Relaxed structures from a DFT study of Cu on Zn's site next to Na on Zn's site in ZnO (P63mc)

They can include metastable forms, forms that only their symmetry keeps from distorting, and reference structures, such as a clean host or a free molecule. Many lattices were held, and may come from another functional. Learned potentials proposed many of the starting structures, and made any amorphous part.

A supercell with the defect (1 Cu, 1 Na, 70 O and 68 Zn atoms, charge -1, net moment 1 μB), relaxed in HSE06:
140
Lattice="0 11.2078 -5.2115 8.0885 -8.4059 -5.2115 -8.0885 -8.4059 -5.2115" pbc="T T T"
O 0.009 -9.516 -13.734
O -0.002 -3.719 -13.641
Na 0.056 -7.443 -13.057
Zn -1.636 -4.663 -13.035
Zn 1.65 -4.623 -13.038
Zn -0.002 -1.856 -13.025
Zn -3.247 -1.849 -13.019
Zn 3.252 -1.831 -13.021
O -1.623 -10.278 -11.051
O 3.247 -7.47 -11.058
O 1.629 -4.659 -11.052
O 4.847 0.931 -11.078
O -0.007 -13.067 -11.048
O 1.62 -10.286 -11.05
O -3.242 -7.473 -11.048
O -1.621 -4.666 -11.045
O -3.234 -1.873 -11.04
O 0.002 -1.865 -11.043
O 3.241 -1.856 -11.042
O -4.855 0.895 -11.041
O -1.625 0.93 -11.043
O 1.621 0.934 -11.048
O 0.012 -7.468 -10.857
Zn -0.023 -14.936 -10.41
Zn -1.626 -12.138 -10.424
Zn 1.618 -12.148 -10.423
Zn 0.001 -9.338 -10.422
Zn -1.612 -6.545 -10.421
Zn 1.627 -6.533 -10.412
Zn -3.24 -3.745 -10.428
Zn 0.001 -3.744 -10.435
Zn 3.246 -3.729 -10.43
Zn -4.866 -0.955 -10.412
Zn -1.62 -0.936 -10.42
Zn 1.621 -0.931 -10.421
Zn 4.87 -0.923 -10.422
Cu -6.482 1.865 -10.388
Zn -3.259 1.853 -10.413
Zn -0.003 1.872 -10.441
Zn 3.247 1.861 -10.417
Zn 6.474 1.876 -10.434
O -6.214 2.021 -8.551
O 3.233 -9.338 -8.457
O 4.85 -6.543 -8.458
O 0.014 1.87 -8.459
O 6.329 1.964 -8.518
O -1.607 4.671 -8.465
O 1.616 4.666 -8.464
O -1.624 -12.14 -8.441
O 1.62 -12.138 -8.441
O -0.004 -9.363 -8.42
O -3.247 -9.349 -8.442
O -4.862 -6.557 -8.444
O -1.643 -6.536 -8.419
O 1.639 -6.527 -8.416
O -6.452 -3.777 -8.449
O 6.454 -3.768 -8.449
O -3.237 -3.742 -8.445
O 0.001 -3.742 -8.45
O 3.236 -3.731 -8.448
O -4.847 -0.942 -8.433
O -1.611 -0.944 -8.44
O 1.618 -0.94 -8.443
O 4.855 -0.933 -8.445
O -3.17 1.873 -8.442
O 3.21 1.867 -8.445
O -4.812 4.729 -8.439
O 4.829 4.707 -8.44
Zn -0.001 -7.473 -7.869
Zn -4.868 -10.272 -7.799
Zn -1.627 -10.274 -7.811
Zn 1.621 -10.27 -7.816
Zn 4.858 -10.261 -7.833
Zn -3.246 -7.484 -7.811
Zn 3.243 -7.478 -7.814
Zn -4.845 -4.693 -7.815
Zn -1.619 -4.673 -7.823
Zn 1.623 -4.664 -7.818
Zn 4.844 -4.681 -7.818
Zn -6.478 -1.892 -7.826
Zn -3.235 -1.875 -7.821
Zn 0.006 -1.878 -7.823
Zn 3.247 -1.863 -7.822
Zn 6.486 -1.877 -7.83
Zn -4.804 0.94 -7.83
Zn -1.585 0.927 -7.82
Zn 1.616 0.929 -7.82
Zn 4.862 0.949 -7.827
Zn -3.229 3.739 -7.831
Zn 0.002 3.737 -7.829
Zn 3.236 3.732 -7.827
Zn -1.618 6.536 -7.838
Zn 1.619 6.531 -7.837
O -0.005 -7.473 -5.865
O 6.462 -7.451 -5.864
O -0.002 3.736 -5.85
O -1.628 6.532 -5.87
O 1.628 6.518 -5.87
O -0.003 9.338 -5.883
O -6.507 -7.451 -5.828
O -3.254 -7.485 -5.831
O 3.239 -7.478 -5.836
O -4.854 -4.68 -5.838
O -1.621 -4.673 -5.843
O 1.619 -4.669 -5.839
O 4.846 -4.671 -5.84
O -3.235 -1.87 -5.843
O 0.002 -1.872 -5.844
O 3.235 -1.867 -5.843
O -1.608 0.933 -5.841
O 1.613 0.931 -5.841
O -3.23 3.739 -5.847
O 3.232 3.728 -5.844
Zn -4.875 -6.554 -5.199
Zn -1.625 -6.551 -5.234
Zn 1.612 -6.547 -5.233
Zn 4.852 -6.54 -5.201
Zn -3.241 -3.74 -5.222
Zn -0.003 -3.742 -5.224
Zn 3.236 -3.732 -5.214
Zn -4.861 -0.931 -5.227
Zn -1.618 -0.935 -5.226
Zn 1.62 -0.934 -5.215
Zn 4.857 -0.932 -5.215
Zn -3.229 1.872 -5.224
Zn 0.004 1.874 -5.212
Zn 3.234 1.863 -5.212
Zn -1.614 4.68 -5.211
Zn 1.615 4.668 -5.211
Zn 0.005 7.468 -5.227
O 0.002 -3.739 -3.251
O -1.616 -0.924 -3.253
O -3.224 -3.717 -3.249
O 3.229 -3.724 -3.241
O 1.616 -0.93 -3.241
O 0.002 1.871 -3.24
Zn -0.004 -1.87 -2.629
Zn -1.616 0.942 -2.619
Zn 1.605 0.93 -2.587
Zn -0.002 3.741 -2.607
